Computed values

trigonal Fe₃CoPdMn in P3m1; GGA-PBEsol; volume 12 Å³ per atom